DFT results

r²SCAN+rVV10 run on cubic NbPd3Se4 (P-43m, cubic) finished: Nb-site Vzz = 0.00 ×10²¹ V/m², Se-site Vzz = -17.5 ×10²¹ V/m², η of the EFG at Se = 0.00
r2SCAN run on monoclinic TlPuO(AsO4) (C2/c, monoclinic) finished: effective electron mass in the c direction = 1.5 m0
r²SCAN+rVV10 run on monoclinic K3TbY2S6 (C2/m, monoclinic) finished: E_form = -2.20 eV atom⁻¹
r2SCAN run on orthorhombic Zr2CoN (Cmcm, orthorhombic) finished: theoretical energy gap = 0.00 eV
r2SCAN run on tetragonal Pd9In2Bi (P4/mmm, tetragonal) finished: real part of the dielectric function at 633 nm = -9.6, imaginary permittivity ε″ at 633 nm = 30
r²SCAN + SOC run on C17H17NO4Zn (C2) finished: valence-band spin-splitting energy = 0.00 meV, spin-splitting energy ΔE (CB) = 0.00 meV
r2SCAN run on orthorhombic CaIn2 (Imma, orthorhombic) finished: DOS at EF = 0.35 per eV per atom
r2SCAN run on tetragonal Sr2Pt4Sn3Si (P-4m2, tetragonal) finished: total DOS at the Fermi energy calculated with SOC = 0.42 per eV per atom
r2SCAN run on tetragonal Ca2TiPt3Si4 (P-4m2, tetragonal) finished: bare Drude plasma energy = 3.67 eV, lowest bare plasma energy over all polarisations = 1.93 eV, position of the lowest plasmon resonance = 17.28 eV, plasmonic quality factor −ε1/ε2 at 633 nm = 0.13, fraction of incident sunlight absorbed by an opaque specimen = 42 %, luminous transmittance of a 10 nm thick film = 24 %
r2SCAN run on La5Sc4Ge4 (I4/m) finished: Ge quadrupolar coupling magnitude = 16.5 MHz, position of the highest-frequency peak in the germanium NQR spectrum = 2.68 MHz
r2SCAN run on monoclinic SrGa7 (C2/m, monoclinic) finished: resistivity–mean free path product along the worst axis = 49.5 ×10⁻¹⁶ Ω m²
r²SCAN+rVV10 run on tetragonal BaAg2AlTe4 (I-42m, tetragonal) finished: bare plasma frequency ωpl = 1.94 eV, RMS Fermi velocity = 3.25 ×10⁵ m/s, λ × ρ0 = 49.1 ×10⁻¹⁶ Ω m², lowest plasma frequency ωp = 1.54 eV, maximum plasma frequency = 2.11 eV, electrical resistivity times electron mean free path (ρ·λ) for transport along the best axis = 42.9 ×10⁻¹⁶ Ω m²